According to GGA-PBEsol, YbPt5 in Cm (-1% equibiaxial strain in (001)) has a lattice constant a of 8.942 Å, a lattice constant b of 5.199 Å, a lattice constant c of 5.228 Å, a density of 19.05 g/cm³, a mean distance to the nearest neighbour of 2.693 Å and a shortest distance from Pt to its first shell of neighbours of 2.591 Å.